DFT results

reaction Ru(CH2CHCHCH2)(PhEt)* → Ru(cyclo[C(CHCH3)CHCHCHCHCH])(CH2CHCHCH2)* + H* on Ru(0001) precovered with 0.6 PhEt per nm², 1.59 nm² cell, PhEt: ethylbenzene
functional: harmonic transition-state theory on r²SCAN+rVV10//rev-vdW-DF2
remark: the same calculation in rev-vdW-DF2 missed its lab check on clean surfaces' barriers; a bond is so stretched that an adsorbate may be little more than its pieces; the barrier may be far too high, as the path may not begin at the reactant's lowest pose; may be too fast, as any rise to the separated fragments isn't counted
log10 of the forward rate coefficient in s⁻¹ at 200 °C: 8.4
log10 of the forward rate coefficient in s⁻¹ at 300 °C: 9.1
log10 of the forward rate coefficient in s⁻¹ at 400 °C: 9.6

reaction Al(Me-amd)I* → Al(Me-amd)* + I* on Al/Cu-terminated θ-CuAl2(101), Me-amd: N,N'-dimethylacetamidinate
functional: harmonic transition-state theory on rev-vdW-DF2
remark: this method missed its lab check on barriers
log10 of the forward rate coefficient in s⁻¹ at 200 °C: 11.5
log10 of the forward rate coefficient in s⁻¹ at 300 °C: 11.9
log10 of the forward rate coefficient in s⁻¹ at 400 °C: 12.2
log10(k_rev/s⁻¹) at 300 °C, per site at unit coverages: 11.6

elementary step Rh(acac)3* + O* → Rh(acac)2* + CH3C(O)2CHC(CH3)O* (acac = acetylacetonate) on Rh(100), acac: acetylacetonate
functional: harmonic transition-state theory on rev-vdW-DF2
remark: this method missed its lab check on barriers; the path may rise further; only an estimate, as no saddle converged
common logarithm of the rate constant of the forward reaction in s⁻¹ per site, at 200 °C and unit coverages: 3.3
common logarithm of the rate constant of the forward reaction in s⁻¹ per site, at 300 °C and unit coverages: 4.9
common logarithm of the rate constant of the forward reaction in s⁻¹ per site, at 400 °C and unit coverages: 6.1
log10(k_rev/s⁻¹) at 300 °C, per site at unit coverages: -4.2

Zn(C2H5)2* → Zn(C2H5)* + C2H5* on Mo(110) precovered with 10.7 F atoms/nm², 1.12 nm² surface supercell
functional: harmonic transition-state theory on optB88-vdW//rev-vdW-DF2
remark: the same calculation in rev-vdW-DF2 missed its lab check on clean surfaces' barriers; the layer rearranges into a higher form than its reference, and a lower one may exist; an adsorbed state may be short-lived; the layer has a lower arrangement that the search missed; no saddle, as the path falls straight to the products; may be too fast, as any rise to the separated fragments isn't counted
log10 of the forward rate coefficient in s⁻¹ at 200 °C: 10.1
log10 of the forward rate coefficient in s⁻¹ at 300 °C: 10.5
log10 of the forward rate coefficient in s⁻¹ at 400 °C: 10.7

cyclo[C(CH2)CCCHCH(O)](ads) + O(ads) → cyclo[C(CH)CCCHCH(O)](ads) + OH(ads) on Ir(100)
functional: harmonic transition-state theory on rev-vdW-DF2
remark: this method missed its lab check on barriers
common logarithm of the rate constant of the forward reaction in s⁻¹ per site, at 200 °C and unit coverages: 1.0
common logarithm of the rate constant of the forward reaction in s⁻¹ per site, at 300 °C and unit coverages: 3.0
common logarithm of the rate constant of the forward reaction in s⁻¹ per site, at 400 °C and unit coverages: 4.5
log10(k_rev/s⁻¹) at 300 °C, per site at unit coverages: 5.1